tetragonal Sc3GeN(100) surface [P4/mbm, No. 127], d_slab = 9.1 Å; DFT (PBEsol); work function: 2.6 eV
Y3Zn2Al3 [Cmcm], (010) surface, 10.5 Å film; DFT (PBEsol); mean density of states in a window of roughly ±0.2 eV centred on EF: 0.578 states/eV per atom
triclinic CuWO4, Cd_W, substituted fraction x = 1/4; HSE06 hybrid DFT (remark: not the ground state); calculated largest energy gap near the Fermi level: 1.434 eV; calculated ε(lowest unoccupied) − ε(highest occupied): 1.398 eV; total spin magnetic moment of the cell: 2 Bohr magnetons; maximum local spin moment: 1.038 Bohr magnetons [experimental value: undoped CuWO4 (P-1): band gap 2.3 eV]
Ta4NbIr5 [P4/mmm]; PET-OMat-S (machine-learned potential); elastic stiffness constant C44: 117.1 GPa; VRH Poisson's ratio: 0.332; longitudinal acoustic velocity (polycrystalline average): 4.598 km s⁻¹; polycrystalline transverse sound velocity: 2.307 km s⁻¹; Debye temperature ΘD from the average sound velocity: 304.8 K
monoclinic Ge7Si4C [Cm, No. 8], V_Si⁰ (site 3 of 4), calculated in a cell of 36 atoms; r2SCAN meta-GGA; mean density of states in a window of roughly ±0.4 eV centred on EF: 0.143 states/eV per atom
orthorhombic HfCoSi2(001) surface [Cmcm, No. 63], d_slab = 13.6 Å; r2SCAN meta-GGA; mean density of states in a window of roughly ±0.2 eV centred on EF: 0.456 states/eV per atom
tetragonal Ta4MoCr [P4/mmm, No. 123]; DFT (PBEsol); elastic stiffness constant C33: 336.2 GPa; elastic stiffness constant C44: 32.22 GPa; VRH Poisson's ratio: 0.387; longitudinal acoustic velocity (polycrystalline average): 4.476 km s⁻¹; polycrystalline transverse sound velocity: 1.923 km s⁻¹; Debye temperature ΘD from the average sound velocity: 256.0 K
orthorhombic ordered WGe0.75Si1.25 [Amm2, No. 38], As_Si (next to 3 Ge, 2 Si and 5 W), substituted fraction x = 1/15; r2SCAN meta-GGA; a-axis length: 9.228 Å; unit-cell parameter b: 4.617 Å; lattice parameter c: 7.964 Å; average bond length at the dopant site (10 nearest neighbors): 2.680 Å; change in cell volume per atom: 0.694 %